Simulation summary

bare Co(0001) substrate, ordered monolayer of the phosphonic acid C12H27O3P (R-PO(OH)2 → RPO3* + H2, R = dodecyl), coverage 3.17 molecules nm⁻², 1 per surface cell; r2SCAN+rVV10 on rev-vdW-DF2 geometries (remark: not checked against measurements; uncertain by about 0.2 μB); ΔM_spin of the FM slab upon adsorption 0.8 μB per molecule
bare Ni(111) substrate, ordered monolayer of the thiol C2H6S (R-SH → RS* + ½ H2, R = ethyl), coverage 4.81 molecules nm⁻², 1 per surface cell; optB88-vdW on rev-vdW-DF2 geometries (remark: not checked against measurements; uncertain by about 0.2 μB); ΔM_spin of the FM slab upon adsorption -0.4 μB per molecule